[r2SCAN+rVV10] α-cristobalite SiO2(101) with 4.9 NH2 per nm², reaction N-H* + RuO4 → N-RuO3(OH)*, 1.63 nm² cell (remark: this method missed its lab check on barriers; the slab has a lower form; the surface is metastable, as it has a lower form): activation barrier (from the adsorbed state) = 1.43 eV, transition-state energy (relative to the separated reactants) = 0.93 eV
[ωB97M-V//r2SCAN+rVV10] hydrogen-terminated Si(001)-2×1 surface, in-plane strain +1.5% (positive = tensile), reaction BH3(g) + H* → BH2* + H2(g) (exchange with a surface group; the two bonds swap partners) at a surface Si atom, lateral cell area of 2.44 nm² (remark: not checked against measurements; a higher saddle may lie on the way; no saddle was found): activation barrier (from the adsorbed state) = 0.78 eV, overall barrier (largest rise from any state to a later one, desorption included) = 0.78 eV